Te2SO7 (space group Pmn21), Cl on O's site, site 2a at 0 0.71 0.33, in the growth that favours it most by r2SCAN+rVV10 with HSE06 band edges (remark: The perfect crystal gains by a distortion that a defect or a carrier set off in another calculation, so it is probably unstable at 0 K, and these numbers are for the undistorted form) -> ΔHf (EF = E_VBM + Eg/2) 1.33 eV
PdBaTe (space group No. 109), N_Te, in the growth that favours it most by r2SCAN+rVV10 with HSE06 band edges -> ΔHf (EF = E_VBM + Eg/2) 2.77 eV
BiIn3Te6 (space group P21/m), interstitial In, in the growth that favours it most by r2SCAN+rVV10 with HSE06 band edges -> ΔHf (EF = E_VBM + Eg/2) 1.11 eV
GeSiS4 (space group No. 82), S_Si, in the growth that favours it most by r2SCAN with HSE06 band edges -> ΔHf (EF = E_VBM + Eg/2) 2.48 eV